Task: estimate the DFT-PBEsol result for the band of the symmetric Si-C stretch of CH3 bonded to Si (mixed with the symmetric Si-O stretch of O bonded to two Si; one mode per cell) at the reacting site before the step O-SiMe3* + HfCl4 → O-HfCl3* + SiMe3Cl (earlier: SiMe3(NMe2) binds at O-H and loses NMe2 as HNMe2) on SiO2(101) (α-cristobalite, 4.9 single silanols/nm²) (cell area 1.6 nm²) (remark: such values missed their lab check in r2SCAN+rVV10; less sure, as it couples to atoms that were held).
Answer: harmonic vibrational wavenumber ν̃ 586 cm-1